tetragonal WZnAl2 intermetallic (space group #139); r2SCAN; net magnetic moment 0.00 μB per atom
α-SnS (space group Pnma); r2SCAN+rVV10; net magnetic moment 0.00 μB per atom
tetragonal GaSiO3 (space group #88); r2SCAN; net magnetic moment 0.00 μB per atom
rhombohedral ordered Mg0.8Hg0.2S (space group #160); r2SCANh; net magnetic moment 0.00 μB per atom
orthorhombic yttrium gallium oxide (Y3GaO6) (space group #36); r2SCAN0; net magnetic moment 0.00 μB per atom
TaI2Br2 (space group Immm); HSE06+D3; net magnetic moment 0.00 μB per atom
scheelite-type samarium(III) arsenate; r2SCAN (remark: 4f moments left out); net magnetic moment 0.00 μB per atom
In3Al5O12 (space group Ia-3d); HSE06; net magnetic moment 0.00 μB per atom
monoclinic rubidium silver hafnium selenide (RbAgHfSe3) (space group #11); r2SCAN+rVV10; net magnetic moment 0.00 μB per atom
c-boron phosphide; r2SCAN+rVV10; net magnetic moment 0.00 μB per atom
trigonal magnesium zinc phosphide (MgZn2P2) (space group #164); HSE06; net magnetic moment 0.00 μB per atom
orthorhombic Ag2SrGeS4 (space group #23); r2SCAN; net magnetic moment 0.00 μB per atom
rhombohedral strontium bismuth oxide (Sr8Bi10O27) (space group #148); r2SCAN; net magnetic moment 0.00 μB per atom
cubic tin(IV) selenide (space group #227); r2SCAN; net magnetic moment 0.00 μB per atom
orthorhombic Nb3SiTe6 (space group #62); r2SCAN+rVV10 (remark: the magnetic order is undecided); net magnetic moment 0.04 μB per atom
Y4SbSe3 (space group I4/mmm); r2SCAN; net magnetic moment 0.00 μB per atom
cubic thulium gallium nitride (Tm3GaN) (space group #221); r2SCAN (remark: 4f moments left out); net magnetic moment 0.00 μB per atom
tetragonal copper zinc tin sulfide (space group #82); HSE06; net magnetic moment 0.00 μB per atom
orthorhombic LaPS (space group #62); r2SCAN; net magnetic moment 0.00 μB per atom
tetragonal lanthanum chromium nitride (La3Cr2N6) (space group #139); r2SCAN; net magnetic moment 0.00 μB per atom
SrPd (space group Pm-3m); r2SCAN; net magnetic moment 0.00 μB per atom
cubic LiPt7 intermetallic (space group #225); r2SCAN; net magnetic moment 0.00 μB per atom
tetragonal yttrium cobalt germanide (YCo4Ge6) (space group #121); r2SCAN; net magnetic moment 0.00 μB per atom
orthorhombic Y3Ni4Ga4 intermetallic (space group #71); r2SCAN (remark: the magnetic order is undecided); net magnetic moment 0.04 μB per atom